Simulation summary

According to MACE-MPA-0 (machine-learned potential), orthorhombic PtCoGeSi (space group Pmc21) has a lowest optical phonon at the zone centre (negative if imaginary) of 82.62 cm⁻¹.
At the HSE level, tetragonal ordered Si0.5Ge0.25Sn0.25 (space group P-4m2) ((110) in-plane biaxial strain of -0.5%) shows a calculated band gap of 0.79 eV.